r²SCAN gives C on Si's site next to interstitial Na in α-quartz SiO2 (space group P3221) (charge +1) a Bader charge of O (one atom 2.9 Å from the defect's centre) of -1.64 e, a Bader charge of O (one atom 3.0 Å from the defect's centre) of -1.64 e, a Bader charge of O (one atom 3.3 Å from the defect's centre) of -1.64 e, a Bader charge of Si (one atom 3.4 Å from the defect's centre) of 3.26 e, a Bader charge of O (one atom 3.5 Å from the defect's centre) of -1.64 e and a Bader charge of Si (one atom 3.7 Å from the defect's centre) of 3.26 e.
r²SCAN predicts that an O–Ti defect pair (O_i–Ti_Hf) in monoclinic HfO2 (space group P21/c, No. 14) (in the q = +2 charge state) has a Bader charge of O (one atom 3.7 Å from the defect's centre) of -1.34 e and a Bader charge of Hf (one atom 3.7 Å from the defect's centre) of 2.67 e.